First-principles data

Compound; System; Method; Result
gaseous TaOBr2⁺; singlet, cation of: dibromooxotantalum; ωB97X-D3(BJ); "distance between the tantalum and oxygen atoms 1.673 Å; centre-to-ligand Ta–Br distance 2.356 Å; ∠Br–Ta–Br 109 deg; angle Br-Ta-O 106 deg"
first intermediate species in the mechanism by which H2PO4⁻ splits the Ta–O linkage of TaO(OH)2–OTaO(OH)2 (a molecular cluster model of Ta2O5) in water; "3 further explicit waters, etchant at 1 mol/L, a path on which the metal first binds the new group; at this point: with the bond whole and a new group other than water on the metal"; B3LYP-D4/C-PCM; interatomic distance r(Ta-O) for the bond to the departing group 1.981 Å